First-principles data

Al(N(CH3)2)(CH3) adsorbed on Mo(110)
functional: rev-vdW-DF2
remark: this method missed its lab check
formation energy referenced to solid Al and gas-phase CH4, NH3 and H2: 0.13 eV

PF2 adsorbed on Al-terminated RuAl(100)
functional: RPBE//rev-vdW-DF2
remark: the same calculation in rev-vdW-DF2 missed its lab check; some starts fell apart, so it may be short-lived
formation energy (gas-phase references: HF, PH3, H2): -1.04 eV

CH3CH2CH2CH* on ScSi(010) (Sc/Si termination, cell with c < a < b)
functional: RPBE//rev-vdW-DF2
remark: the same calculation in rev-vdW-DF2 missed its lab check; the program warned about an electronic state
formation energy relative to CH4(g) and H2(g): 4.23 eV

F_O in low-density a-InGaZnO4 (5.53 g/cm³), n-type limit (E_F at the CBM), chemical potentials set by ½F2 and ½O2, original first shell of the O site: Zn at 1.96 Å, In at 2.05 and 2.07 Å
functional: DFT-HSE06
remark: a learned potential made the glass; not checked against measurements; one site in one model; the ion has left its site, so it's more like an interstitial near a neutral vacancy
ΔE_f (charge -1): -0.67 eV

one Cl atom replacing one O atom in amorphous In-Zn oxide (In:Zn atomic ratio 2:1), site: O, original bonds: In 2.07/2.15/2.23/2.52 Å, Fermi level: CBM, reference states: ½Cl2 and ½O2
functional: DD-PBE0
remark: a learned potential made the glass; not checked against measurements; one site in one model; the ion has left its site, so it's more like an interstitial near a neutral vacancy; includes a lasting rearrangement of the glass
ΔE_f (charge -1): 2.59 eV

cyclo[C(CH3)CH2CH2CH2CH2](ads) on Ir(211)
functional: RPBE//rev-vdW-DF2
remark: the same calculation in rev-vdW-DF2 missed its lab check
formation energy relative to CH4(g) and H2(g): 5.39 eV

COH adsorbed on Ru(0001) already carrying 9.8 O adatoms per square nanometre, 1.02 nm² surface supercell
functional: r2SCAN+rVV10//rev-vdW-DF2
remark: the same calculation in rev-vdW-DF2 missed its lab check on clean surfaces
formation energy (gas-phase references: CH4, H2O, H2): 1.39 eV
change in E_ads with respect to the pristine surface (positive = less strongly bound): 0.44 eV

CH3NC(CH3)NC adsorbed on Ni(111)
functional: rev-vdW-DF2
remark: this method missed its lab check
formation energy (gas-phase references: CH4, NH3, H2): 4.15 eV

CF3 adsorbed on CO-precovered Rh(111) with 4.0 CO per nm², 1.01 nm² surface supercell
functional: optB88-vdW//rev-vdW-DF2
remark: the same calculation in rev-vdW-DF2 missed its lab check on clean surfaces
formation energy (gas-phase references: HF, CH4, H2): 2.04 eV
change in E_ads with respect to the pristine surface (positive = less strongly bound): 0.07 eV

B2 adsorbed on the (111) facet of NiSi2 with Si as the terminating layer
functional: RPBE//rev-vdW-DF2
remark: the same calculation in rev-vdW-DF2 missed its lab check
formation energy relative to BH3(g) and H2(g): 0.30 eV

SiIN(CH3)2(ads) on Si-terminated MoSi2(112), tetragonal phase
functional: rev-vdW-DF2
remark: this method missed its lab check; some starts fell apart, so it may be short-lived
formation energy relative to CH4(g), NH3(g), SiH4(g), HI(g) and H2(g): -0.62 eV

cyclo[CH2CH2CH2CH2CH] adsorbed on Si-terminated CoSi2(111)
functional: optB88-vdW//rev-vdW-DF2
remark: the same calculation in rev-vdW-DF2 missed its lab check
formation energy relative to CH4(g) and H2(g): 3.22 eV

Al(N(CH3)2)3F* on γ-TiAl(110) with Al termination
functional: optB88-vdW//rev-vdW-DF2
remark: the same calculation in rev-vdW-DF2 missed its lab check
formation energy w.r.t. Al(s) + CH4(g) + NH3(g) + HF(g) + H2(g): 0.01 eV

CH3NHCH adsorbed on Ni-terminated δ-Ni2Si(100) (axes b < a < c)
functional: rev-vdW-DF2
remark: this method missed its lab check
formation energy (gas-phase references: CH4, NH3, H2): 1.76 eV

F_O in amorphous In-Ga-Zn-O (In:Ga:Zn = 2:1:2), relative to half a molecule each of F2 and O2, electron chemical potential at the CBM, O site with original nearest neighbours Zn at 2.03, 2.08 Å and In at 2.11, 2.25 Å
functional: DFT-r2SCAN
remark: a learned potential made the glass; not checked against measurements; one site in one model; in a larger cell the conduction band may take its electrons
ΔE_f (charge -1): 0.40 eV

an interstitial N2 molecule in amorphous In-Zn oxide (In:Zn = 5:1), mean over sites beside voids, Fermi level at the conduction band minimum, against N2 gas
functional: HISS
remark: a learned potential made the glass; not checked against measurements; without dispersion
ΔE_f (charge 0): 1.20 eV